According to HSE06 on r2SCAN geometries, Ag_i in amorphous Al3O3N (in charge state +2, EF = (E_VBM + E_CBM)/2, averaged over the most favourable site per cell) (remark: not checked against measurements; a learned potential made the glass; charge or spin leaves the guest in some cells) has a solution energy (against a free Ag atom) of 0.62 eV. At the rev-vdW-DF2 level, Al(N(CH3)2)3Cl adsorbed on Al/Cu-terminated η2-CuAl(001) (axes b < c < a) (remark: this method missed its lab check) shows a formation energy (against Al(s), CH4(g), NH3(g), HCl(g) and H2(g)) of -0.08 eV. At the r2SCAN ΔSCF on r2SCAN+rVV10 geometries level, a Ga atom (bonded to 3 C, and to O of the surface) of intact adsorbed GaEt3 on F/a-Al2O3 at 7.2 F atoms nm⁻² (0.90 nm⁻² coverage) (remark: not checked against measurements; one small patch, and a learned potential made the glass; the surface is metastable, as it has a lower form; a bond of the surface opens) shows a core-level Ga 2p3/2 binding-energy shift (relative to Ga bonded to 3 C in gaseous GaEt3) of 1.10 eV, an initial-state part of the Ga 2p3/2 shift (relative to Ga bonded to 3 C in gaseous GaEt3) of 1.89 eV and a final-state (screening) part of the Ga 2p3/2 shift (relative to Ga bonded to 3 C in gaseous GaEt3) of -0.79 eV. At the RPBE on r2SCAN geometries level, Zr_i in amorphous TaN (initial guess: largest voids, structure relaxed, mean across sites) (remark: the same calculation in r2SCAN missed its lab check; a learned potential made the glass; an estimate, as the glass settled further at some sites; single hops understate the barrier to diffusion) shows a solution energy at the easiest hop's saddle (against bulk Zr) of 1.56 eV. According to r2SCAN, ordered Cr-for-W substitution (1 per 16 W sites) in W (No. 229) (W15Cr cell in Pm-3m, no net charge, uniaxial-stress tension in [100], other stress components zero) (remark: run without spin, though a magnetic state lies lower at the highest stress) has a distance between the W-W neighbours that the load stretches most (at 12.5% tensile strain) of 3.595 Å, a distance between the W-W neighbours that the load stretches most (at 15% tensile strain) of 3.714 Å, a distance between the W-W neighbours that the load stretches most (at 17.5% tensile strain) of 3.828 Å and a distance between the W-W neighbours that the load stretches most (at 20% tensile strain) of 3.947 Å. At the HSE06 level, the F(O)–Y(Hf) complex in ferroelectric orthorhombic HfO2 (charge -1, spin 1/2, on the O site with 3 Hf at a mean 2.10 Å, about C1 symmetry, nucleus: O with 4 Hf at 2.12 to 2.21 Å, 2.13 Å from the atom with the most spin) (remark: this charge is never the stable one; the electron may be partly the host's own) shows a net p spin on the atom (in its PAW sphere) of 0.025 electrons. According to HSE06 on r2SCAN geometries, an O atom (bonded to 1 In, 1 Ga and 1 Zn; to 1 In, 1 Ga and 2 Zn without the defect; 3.39 Å from the defect) at an O vacancy (charge +2; the missing O was bonded to 4 Zn; nearest metals Zn at 2.3 Å, Zn at 2.4 Å, Zn at 2.4 Å, Zn at 3.3 Å and Zn at 3.4 Å) in am-InGaZnO4 (remark: such values missed their lab check; a learned potential made the glass) has a quadrupole coupling C_Q of ¹⁷O of -3.17 MHz. At the r2SCAN on HSE06 geometries level, the F(O)–F(O) complex in hafnon (HfSiO4) (charge +1, spin 1/2, about C2 symmetry, nucleus: O with 1 Si at 1.63 Å and 2 Hf at 2.19 to 2.24 Å, 1.63 Å from the atom with the most spin, mean of 2 alike) (remark: this charge is never the stable one) shows a net spin on the atom (in its Voronoi cell) of 0.039 electrons. At the r2SCAN level, RuSi (No. 221) (under uniaxial tension along [221], all other stress components relaxed) (remark: this method missed its lab check; in r2SCAN an instability sets in before the peak) shows an ideal tensile strength (first peak of the true stress) of 22.7 GPa and a ratio of the ideal strength to the Young's modulus of 0.103. According to rev-vdW-DF2//r2SCAN+rVV10, the reaction OH(surface) + 1/2 Br2(g) → Br(surface) + 1/2 O2(g) + 1/2 H2(g) on hydroxylated bixbyite Y2O3 (111) slab, 3.1 bridging OH per nm², 1.0 OH per nm² replaced by Br (1.94 nm^2 surface supercell) (remark: not checked against measurements) has a mean reaction energy (from zero up to this coverage) of 0.90 eV. At the transition-state theory on RPBE with PBEsol's prefactor level, a W adatom on Ir(110) (remark: the same calculation in r2SCAN+rVV10 missed its lab check on barriers) shows a rate per path of hopping in the second easiest direction (25 °C) of 1e-19 s⁻¹, a rate per path of hopping in the second easiest direction (100 °C) of 1.9e-13 s⁻¹, a rate per path of hopping in the second easiest direction (250 °C) of 2.6e-06 s⁻¹ and a rate per path of hopping in the second easiest direction (400 °C) of 0.023 s⁻¹. At the r2SCAN+rVV10 level, wurtzite GaN with Ca on 16.7% of the cation sites and Zr on 16.7% of the cation sites ((0001) film at +2% biaxial strain, one quasi-random Ga32Ca8Zr8N48 cell) shows a density of 5.206 g/cm³, an effective polar phonon frequency (perpendicular to c) of 470 cm-1 and an effective polar phonon frequency (along c) of 398 cm-1. At the r2SCAN level, a Ga atom (bonded to 4 O; 3.87 Å from the defect) at interstitial H (charge -1; as H on metal; nearest metals Ga at 1.8 Å, In at 1.9 Å, In at 3.0 Å, In at 3.6 Å and In at 3.7 Å) in amorphous indium-gallium oxide (1:1 In:Ga) (remark: not checked against measurements; a learned potential made the glass; usually not the lowest form at this charge; includes a lasting rearrangement of the glass; without the cell's charged background, about 0.2 eV higher per unit of positive charge; with the core hole its sign may differ) shows an initial-state Ga 1s binding-energy shift (relative to its element's mean in the defect-free film) of -0.24 eV and an initial-state Ga 1s binding-energy shift (relative to the same atom without the defect) of -0.09 eV. At the PBE0-D3(BJ)/SMD//B3LYP-D4 with 12 explicit outer waters level, [Mo(H2O)6]3+ + C5H7O2- = [Mo(C5H7O2)(H2O)4]2+ + 2 H2O (aqueous) (ligand, in any protonation state: acetylacetonate) (remark: the same calculation in ωB97M-V/SMD missed its lab check; the method's mean absolute error on like measurements is 3.3 log units) shows a log10 of the binding constant at 25 °C of 17.2. According to r2SCAN+rVV10//rev-vdW-DF2, Ni(CO)4 adsorbed on Si-terminated NiSi2(111) precovered with 5.2 I per nm² (1.15 nm² cell) (remark: the same calculation in rev-vdW-DF2 missed its lab check on clean surfaces) has an adsorption energy (negative if bound) of -0.43 eV and a change in adsorption energy from the clean surface (positive if weaker) of 0.00 eV. According to r2SCAN+rVV10 on r2SCAN geometries, one impact of a neutral 25 eV Ar atom on β-Si3N4(0001) (6.0 NH2/nm², 6.0 NH/nm²) after adding 5.3 HCl/nm² (incident along the normal, on a line that passes 1.56 Å from Cl 2.5 Å above the top and 0.60 Å from H 0.7 Å above the top, slab at 0 K) (remark: not checked against measurements; a longer run might end differently; one trajectory, not a mean) has a lasting energy change (of the relaxed slab and whatever left it, at rest, over the untouched slab and the free projectile) of 0.47 eV. According to r2SCAN+rVV10, initially bare InP(110), after adsorbing 4.1 O per nm² (1.47 nm² cell) (remark: a rebuilt layer, which a real surface needn't reach) has a mean Bader charge before the modification (surface In bonded to 1 O of the added atoms) of 0.90 e, a mean Bader charge after the modification (surface In bonded to 1 O of the added atoms) of 1.24 e, a mean length of the intact back bonds to P before the modification (surface In bonded to 1 O of the added atoms) of 2.543 Å and a mean length of the intact back bonds to P after the modification (surface In bonded to 1 O of the added atoms) of 2.531 Å. According to DD-PBE0 on HSE06 geometries, La on Hf's site next to interstitial H in HfZrO4 (Pc) (polar orthorhombic phase, Hf and Zr in alternate (001) planes, charge +1, spin 1/2, about C1 symmetry, nucleus: Hf with 7 O at 2.03 to 2.25 Å, 2.09 Å from the atom with the most spin) (remark: a lower, rearranged state exists; the isotropic part lacks core polarization) has an isotropic ¹⁷⁷Hf hyperfine coupling a of -23.9 MHz and an axial ¹⁷⁷Hf hyperfine coupling b (A∥ = a + 2b) of -0.85 MHz. At the r2SCAN+rVV10 on rescaled rev-vdW-DF2 geometries level, a single fluorine atom substituted into the ruthenium lattice 2.3 Å beneath the (10-11) face (remark: the same calculation in rev-vdW-DF2 missed its lab check on pure metals) shows a substitution energy (F taken from gaseous HF minus ½ H2, Ru returned to solid Ru) of 4.41 eV and a segregation energy (from the like site 4.4 Å deep, negative if this site is favored) of 0.00 eV. At the r2SCAN level, diffusion of interstitial F in AlTi2C (No. 194) (at the highest saddle for in-plane diffusion in (001), F coordinated by 1 Al and 1 Ti, host Al displaced off lattice sites) (remark: rough, from a coarse k-mesh) shows a relaxation volume of 5.3 Å³. According to r2SCAN, Ge solute at the Σ9(114)[1-10] STGB in fcc Rh (substitutional for Rh in the GB plane, 1.23 nm² per solute) (remark: this method missed its lab check) has a segregation energy from a substitutional site in bulk Rh (negative if bound) of -0.26 eV. According to RPBE ΔSCF on r2SCAN+rVV10 geometries, a Si atom (in Cl2HSi; bonded to H and 2 Cl, and to 4 Cu of the surface) of reacted SiHCl3 (split into Cl2HSi (on Cu) and Cl (on Cu)) on clean Cu(100) surface (0.99 nm⁻² coverage) (remark: not checked against measurements; other products may be lower) has a core-level Si 2p3/2 binding-energy shift (relative to Si bonded to H and 3 Cl in gaseous SiHCl3, after adding the adsorbate-free surface's work function) of -3.97 eV. According to r2SCAN, an excess Ag atom dissolved in fluorosilicate glass (SiOF) at 7% F (net charge 0, mean of the cells) (remark: not checked against measurements; the glass is a bond-switching model) has a barrier to migrate 10 Å from its lowest site of 0.80 eV. According to transition-state theory on PBEsol with r2SCAN+rVV10's prefactor, an isolated copper adatom on the (111) surface of silver subjected to 3% tensile biaxial strain (remark: not checked against measurements) has a rate per path of hopping in the easiest direction (25 °C) of 6.9e+10 s⁻¹.